Calculated properties

At the PET-OMat-S (machine-learned potential) level, BaMg2AgAl (I4mm, no. 107) shows a Voigt–Reuss–Hill shear modulus of 8.56 GPa, a VRH-averaged elastic modulus E of 23.59 GPa, an elastic stiffness coefficient c11 of 46.88 GPa, an elastic stiffness coefficient c12 of 23.19 GPa, an elastic stiffness coefficient c13 of 30.35 GPa and an elastic stiffness coefficient c33 of 32.60 GPa.
At the MACE-MPA-0 (machine-learned potential) level, SnCo3Ge2 (P6/mmm, no. 191) shows a Voigt–Reuss–Hill shear modulus of 88.66 GPa, a VRH-averaged elastic modulus E of 226.1 GPa, an elastic stiffness coefficient c11 of 307.2 GPa, an elastic stiffness coefficient c12 of 109.7 GPa, an elastic stiffness coefficient c13 of 92.46 GPa and an elastic stiffness coefficient c33 of 303.6 GPa.
According to PET-OMat-S (machine-learned potential), MgGa2Ge (P4/mmm) (remark: doubtful: it relaxed to a cell whose proportions differ from the given one's by over 8%) has a Voigt–Reuss–Hill shear modulus of 10.39 GPa, a VRH-averaged elastic modulus E of 29.39 GPa, an elastic stiffness coefficient c11 of 73.94 GPa, an elastic stiffness coefficient c12 of 49.61 GPa, an elastic stiffness coefficient c13 of 41.63 GPa and an elastic stiffness coefficient c33 of 101.0 GPa.
At the PET-OMat-S (machine-learned potential) level, Mn5Ga (Cmmm, no. 65) shows a Voigt–Reuss–Hill shear modulus of 66.37 GPa, a VRH-averaged elastic modulus E of 157.0 GPa, a ν_VRH of 0.183, a longitudinal acoustic velocity (polycrystalline average) of 4.607 km/s, a transverse acoustic velocity vT in polycrystalline form of 2.870 km/s and a Debye temperature ΘD from the average sound velocity of 413.2 K.
At the DFT (PBEsol) level, Cs2SrZnBi2 (P-4m2, no. 115) shows a Voigt–Reuss–Hill shear modulus of 6.78 GPa, a VRH-averaged elastic modulus E of 17.93 GPa, an elastic stiffness coefficient c11 of 29.04 GPa, an elastic stiffness coefficient c12 of 14.53 GPa and an elastic stiffness coefficient c13 of 10.60 GPa.
At the PET-OMat-S (machine-learned potential) level, Ti4Pt3Cu (Pmmm) shows a Voigt–Reuss–Hill shear modulus of 56.80 GPa, a VRH-averaged elastic modulus E of 153.3 GPa, a ν_VRH of 0.350, a longitudinal acoustic velocity (polycrystalline average) of 4.631 km/s, a transverse acoustic velocity vT in polycrystalline form of 2.227 km/s and a Debye temperature ΘD from the average sound velocity of 300.7 K.
At the DFT (PBEsol) level, Be2ZnCdS4 (Pm, no. 6) shows a Voigt–Reuss–Hill shear modulus of 39.13 GPa, a VRH-averaged elastic modulus E of 100.9 GPa, a ν_VRH of 0.289, a longitudinal acoustic velocity (polycrystalline average) of 5.874 km/s and a transverse acoustic velocity vT in polycrystalline form of 3.199 km/s.
According to PET-OMAD-S (machine-learned potential), BaSnN2 (I-42d) has a Voigt–Reuss–Hill shear modulus of 29.28 GPa, a VRH-averaged elastic modulus E of 78.59 GPa, an elastic stiffness coefficient c11 of 191.3 GPa, an elastic stiffness coefficient c12 of 60.93 GPa, an elastic stiffness coefficient c13 of 60.11 GPa and an elastic stiffness coefficient c33 of 78.51 GPa.
According to PET-OMAD-S (machine-learned potential), RhSi2 (Fm-3m) has a Voigt–Reuss–Hill shear modulus of 35.54 GPa, a VRH-averaged elastic modulus E of 99.48 GPa, an elastic stiffness coefficient c11 of 192.0 GPa, an elastic stiffness coefficient c12 of 151.8 GPa, an elastic stiffness coefficient c44 of 52.06 GPa and a highest zone-center phonon frequency of the computed cell of 363.6 cm⁻¹.
At the PET-OMAD-S (machine-learned potential) level, NaAg3ZrSe4 (P-43m, no. 215) shows a Voigt–Reuss–Hill shear modulus of 8.26 GPa, a VRH-averaged elastic modulus E of 22.93 GPa, an elastic stiffness coefficient c11 of 55.41 GPa, an elastic stiffness coefficient c12 of 23.34 GPa, an elastic stiffness coefficient c44 of 5.12 GPa and a ν_VRH of 0.388.
According to PET-MAD-S 1.6 (machine-learned potential), MgLiAgTiSe4 (I-4, no. 82) has a Voigt–Reuss–Hill shear modulus of 10.60 GPa, a VRH-averaged elastic modulus E of 29.19 GPa, an elastic stiffness coefficient c11 of 50.56 GPa, an elastic stiffness coefficient c12 of 34.62 GPa, an elastic stiffness coefficient c13 of 35.00 GPa and an elastic stiffness coefficient c33 of 45.99 GPa.
According to PET-MAD-S 1.6 (machine-learned potential), Ru3AuAl4 (Pmmm, no. 47) has a Voigt–Reuss–Hill shear modulus of 110.4 GPa, a VRH-averaged elastic modulus E of 277.4 GPa, a ν_VRH of 0.257, a longitudinal acoustic velocity (polycrystalline average) of 6.065 km/s, a transverse acoustic velocity vT in polycrystalline form of 3.469 km/s and a Debye temperature ΘD from the average sound velocity of 478.9 K.